{"compound": "WNb2Mo3Co7", "space_group": "R3m", "system": "-0.75% biaxial strain in the (11-20) plane", "method": "DFT-r2SCAN", "remark": "doubtful", "volume [Å³/atom]": 13.1}
{"compound": "Bi2Cd3", "space_group": "Pn-3m, #224", "method": "DFT-PBEsol", "volume [Å³/atom]": 32.7}